First-principles data

At the SevenNet-0 (machine-learned potential) level, intermetallic Zr3Ir2Cu (space group P4/mmm) (remark: without LO-TO splitting) shows a highest phonon wavenumber at q = 0 (without LO–TO splitting) of 161 1/cm.
At the MACE-MPA-0 (machine-learned potential) level, intermetallic W5V3 (space group Cmmm) (remark: without LO-TO splitting) shows a highest phonon wavenumber at q = 0 (without LO–TO splitting) of 282 1/cm.